Relaxed structures from a DFT study of the reaction Si2H6* + Cl* → SiH3SiH2* + HCl* on Si-terminated CoSi2(111) precovered with 9.0 Cl per nm²

They can include metastable forms and reference structures, such as a clean host or a free molecule. Learned potentials proposed many of the starting structures, and made any amorphous part.

A slab (Cl10Co36Si72), relaxed in rev-vdW-DF2 with the first 54 atoms held:
118
Lattice="11.3475 0 0 -5.6737 9.8272 0 0 0 30" pbc="T T F"
Si 0 2.184 6
Si 3.783 2.184 6
Si 7.565 2.184 6
Si -1.891 5.46 6
Si 1.891 5.46 6
Si 5.674 5.46 6
Si -3.782 8.735 6
Si 0 8.735 6
Si 3.783 8.735 6
Co 1.891 1.092 6.772
Co 5.674 1.092 6.772
Co 9.456 1.092 6.772
Co 0 4.368 6.772
Co 3.783 4.368 6.772
Co 7.565 4.368 6.772
Co -1.891 7.643 6.772
Co 1.891 7.643 6.772
Co 5.674 7.643 6.772
Si 0 0 7.544
Si 3.783 0 7.544
Si 7.565 0 7.544
Si -1.891 3.276 7.544
Si 1.891 3.276 7.544
Si 5.674 3.276 7.544
Si -3.783 6.552 7.544
Si 0 6.552 7.544
Si 3.783 6.552 7.544
Si 1.891 1.092 9.088
Si 5.674 1.092 9.088
Si 9.456 1.092 9.088
Si 0 4.368 9.088
Si 3.783 4.368 9.088
Si 7.565 4.368 9.088
Si -1.891 7.643 9.088
Si 1.891 7.643 9.088
Si 5.674 7.643 9.088
Co 0 0 9.861
Co 3.783 0 9.861
Co 7.565 0 9.861
Co -1.891 3.276 9.861
Co 1.891 3.276 9.861
Co 5.674 3.276 9.861
Co -3.783 6.552 9.861
Co 0 6.552 9.861
Co 3.783 6.552 9.861
Si 0 2.184 10.633
Si 3.783 2.184 10.633
Si 7.565 2.184 10.633
Si -1.891 5.46 10.633
Si 1.891 5.46 10.633
Si 5.674 5.46 10.633
Si -3.782 8.735 10.633
Si 0 8.735 10.633
Si 3.783 8.735 10.633
Si 7.586 0.013 12.179
Si 11.327 0.008 12.187
Si 1.899 3.259 12.176
Si 5.691 3.268 12.184
Si 9.452 3.252 12.179
Si -3.764 6.529 12.166
Si 0.018 6.546 12.162
Si 3.794 6.549 12.184
Si -1.872 9.826 12.167
Co 1.885 5.453 12.942
Co -3.799 8.743 12.916
Co -0.004 2.19 12.969
Co 3.798 2.163 12.95
Co 7.56 2.182 12.998
Co -1.862 5.424 12.973
Co 5.705 5.461 12.955
Co 0.036 8.742 12.956
Co 3.773 8.735 12.981
Si -1.883 7.644 13.528
Si 3.797 4.36 13.635
Si 1.898 1.102 13.711
Si 7.576 4.364 13.739
Si 1.891 7.627 13.747
Si 5.671 7.639 13.701
Si 5.671 1.088 13.761
Si 9.462 1.097 13.754
Si 0.026 4.362 13.764
Si 1.874 5.439 15.201
Si 5.707 5.433 15.244
Si 0.042 8.702 15.241
Si -3.814 8.773 15.168
Si 0.057 2.233 15.257
Si 3.804 2.181 15.263
Si 7.493 2.197 15.284
Si -1.82 5.431 15.252
Si 3.751 8.709 15.262
Co -1.911 7.641 15.748
Co 3.815 4.349 15.901
Co 1.899 1.06 16.049
Co 5.708 7.656 16.041
Co 5.707 1.049 16.126
Co 9.469 1.088 16.094
Co 7.595 4.351 16.096
Co 1.887 7.552 16.119
Co 0.146 4.391 16.207
Si 0.013 0.005 16.51
Si -1.87 3.269 16.533
Si -3.706 6.63 16.495
Si -1.922 9.715 16.501
Si 3.802 6.448 16.577
Si 7.587 0.026 16.718
Si 5.622 3.29 16.812
Si -0.139 6.616 16.766
Si 2.184 3.971 17.351
Cl 1.971 1.972 18.212
Cl 4.817 0.355 18.294
Cl 8.664 1.339 18.337
Cl -0.759 3.76 18.29
Cl 7.728 5.444 18.263
Cl 4.917 7.146 18.307
Cl 1.956 8.346 18.291
Cl -0.669 6.86 18.798
Cl 5.515 3.349 18.918
Cl 2.233 4.987 19.202
